Within r²SCAN, URh2Ge2 (P4/nmm) is found to have a bulk modulus B0 of 153 GPa.
Within r²SCAN, VFe4Al3 (P4/mmm) is found to have a bulk modulus B0 of 130 GPa.
Within r²SCAN+rVV10, Rb2AgTaS4 (Fddd) is found to have a bulk modulus B0 of 20 GPa.
Within r²SCAN, Cr2Rh3Cu (P4/mmm) is found to have a bulk modulus B0 of 196 GPa.
Ag2ZnSnS4 (I-4) was studied in r²SCAN, where its bulk modulus B0 equals 62 GPa.
Within r²SCAN+rVV10, C20H36Sn2 (P-1) is found to have a bulk modulus B0 of 11 GPa.
ordered Ga0.125Al0.875N (Cm) was studied in r²SCAN, where its bulk modulus B0 equals 209 GPa.
Within r²SCAN, Y2Cu2Al (Immm) is found to have a bulk modulus B0 of 83 GPa.
BAM (MgAlB14) was studied in r²SCAN, where its bulk modulus B0 equals 208 GPa. Experiment gives MgAlB14 (Imma) a bulk modulus of 190 GPa (ultrasonic).
Y4GeTeS2 (P2/m) was studied in r²SCAN, where its bulk modulus B0 equals 78 GPa.
AgIn2SbO6 (R3) was studied in r²SCAN, where its bulk modulus B0 equals 144 GPa.
HfRh2Pd (P4/mmm) was studied in r²SCAN, where its bulk modulus B0 equals 224 GPa.
Within r²SCAN, Ba8SrAu4 (C2/m) is found to have a bulk modulus B0 of 14 GPa.
HfTa2Si (Cmcm) was studied in r²SCAN, where its bulk modulus B0 equals 184 GPa.
Within r²SCAN, Hf2AlGe3 (Amm2) is found to have a bulk modulus B0 of 121 GPa.
Within r²SCAN, RuRh2Ga3 (P4/mmm) is found to have a bulk modulus B0 of 217 GPa.